Calculated properties

At the r2SCAN level, Pd<sub>2</sub>Au<sub>8</sub>InSn (P-1) shows an atomic volume of 18 Å³/atom.

According to r2SCAN, LaCoGa<sub>3</sub> (I4mm) has an atomic volume of 19 Å³/atom.